Simulation summary

Task: estimate the DFT (r2SCAN) result for the (001) surface of Mg3Nb2O8 (Cmce) (ending in half a plane of Mg2O2 over O, Nb, MgO4, Nb, O and Mg2O2).
Answer: position of filled surface states above the valence band edge 0.11 eV, depth of empty surface states below the conduction band minimum 0.42 eV and directionally averaged tensile surface stress 1.7 N/m